Calculated properties

At the PET-MAD-S 1.6 (machine-learned potential) level, Li2Mg(100) (space group Cmcm) (film thickness 12.2 Å) shows a surface energy σ of 0.59 J/m².
According to r2SCAN+D3(BJ), cubic boron monoarsenide(110) (film thickness 5.1 Å) (remark: doubtful: it includes the strain energy of another functional's geometry) has a surface energy σ of 1.86 J/m².
According to DFT-PBE, monoclinic argentic oxide(001) (film thickness 5.4 Å) has a surface energy σ of 0.78 J/m².
At the r2SCAN+D3(BJ)-ATM+SOC level, ZrTa(010) (space group Cmmm) (film thickness 14.3 Å) shows a surface energy σ of 1.88 J/m².
According to DFT-PBE, gamma-tellurium(IV) oxide(010) (film thickness 10.2 Å) has a surface energy σ of 0.28 J/m².
At the DFT-PBEsol level, copper(111) (space group Fm-3m) (film thickness 10.3 Å) shows a surface energy σ of 1.62 J/m². Experiment gives Cu (Fm-3m) a mean surface energy of 1.7 J/m² (solid-vapor).
At the PET-OMat-S (machine-learned potential) level, Fe2Co2PtNi(010) (space group Amm2) (film thickness 3.6 Å) shows a surface energy σ of 2.33 J/m².
At the WC level, the (11-20) surface of BaPbH6 (space group R-3m) (3.6 Å film) (remark: doubtful: it includes the strain energy of another functional's geometry) shows a surface energy σ of 0.32 J/m².